Computed values

LaRe$_{2}$SiC (space group Cmcm) by GGA-PBEsol -> density of states within about 0.2 eV of the Fermi level 0.476 states/eV per atom
GeSi$_{2}$C$_{2}$Sn (space group Imm2), -0.5% uniaxial strain along [010] by GGA-PBEsol -> density of states within about 0.2 eV of the Fermi level 0.252 states/eV per atom, energy relative to the unstrained cell 0.114 meV/atom, uniaxial stress, positive in tension -0.641 GPa
HfRuMoN$_{3}$ (space group I4mm) by GGA-PBEsol -> density of states within about 0.2 eV of the Fermi level 0.750 states/eV per atom
Li$_{2}$CaSiO$_{4}$ (space group P$\bar{3}$m1) by DFT-LDA -> density of states within about 0.2 eV of the Fermi level 0.101 states/eV per atom
TaVRu$_{2}$ (space group P4/mmm), -0.75% biaxial strain in the (001) plane by GGA-PBEsol -> density of states within about 0.2 eV of the Fermi level 0.908 states/eV per atom, mean Fermi velocity 3.724 10⁵ m/s, energy relative to the unstrained cell 1.575 meV/atom, mean in-plane stress, positive in tension -2.588 GPa
WZrS$_{3}$Se (space group P3m1), at 4 GPa by rev-vdW-DF2 -> density of states within about 0.2 eV of the Fermi level 0.281 states/eV per atom
CuInNCl (space group R3m) by LAK (remark: doubtful) -> density of states within about 0.2 eV of the Fermi level 0.051 states/eV per atom
HfSeTe (space group P3m1) by DFT-LDA -> density of states within about 0.2 eV of the Fermi level 0.236 states/eV per atom, mean Fermi velocity 4.294 10⁵ m/s, shear modulus (Hill average) 27.12 GPa, Young's modulus (Hill average) 65.91 GPa, elastic constant C11 99.64 GPa, elastic constant C12 20.91 GPa
hcp Fe (space group P6$_{3}$/mmc) by AM05 (remark: doubtful) -> density of states within about 0.2 eV of the Fermi level 1.247 states/eV per atom, mean Fermi velocity 3.630 10⁵ m/s
MoSi$_{3}$C$_{4}$ (space group P3m1), +3% shear strain between [11-20] and [1-100] by GFN1-xTB (tight binding) -> density of states within about 0.2 eV of the Fermi level 0.413 states/eV per atom, energy relative to the unstrained cell 2.803 meV/atom, shear stress 2.631 GPa
moncheite (PtTe$_{2}$), +3% uniaxial strain along [0001], other dimensions held by r2SCAN+D3(BJ) -> density of states within about 0.2 eV of the Fermi level 0.387 states/eV per atom, mean Fermi velocity 5.321 10⁵ m/s, energy relative to the unstrained cell 2.509 meV/atom, uniaxial stress, positive in tension 1.082 GPa
WV2 (space group Fd-3m), on the lattice of TaV2 by vdW-DF-cx -> density of states within about 0.2 eV of the Fermi level 0.578 states/eV per atom
SiGe (space group P63/mmc) by GGA-PBEsol -> density of states within about 0.2 eV of the Fermi level 0.363 states/eV per atom, mean Fermi velocity 11.16 10⁵ m/s, shear modulus (Hill average) 28.10 GPa, Young's modulus (Hill average) 75.58 GPa, energy relative to the P3m1 structure 260.9 meV/atom, Poisson's ratio (Hill average) 0.345
δ-NbN by GGA-PBEsol -> density of states within about 0.2 eV of the Fermi level 0.479 states/eV per atom
NiAs-type MoN (space group P6$_{3}$/mmc), -1.5% biaxial strain in the (11-20) plane by GGA-PBE -> density of states within about 0.2 eV of the Fermi level 0.463 states/eV per atom, mean Fermi velocity 6.907 10⁵ m/s, energy relative to the unstrained cell 10.51 meV/atom, mean in-plane stress, positive in tension -11.27 GPa
TaMoS$_{4}$ (space group P$\bar{6}$m2), +3% biaxial strain in the (0001) plane, other dimensions held by rSCAN -> density of states within about 0.2 eV of the Fermi level 0.409 states/eV per atom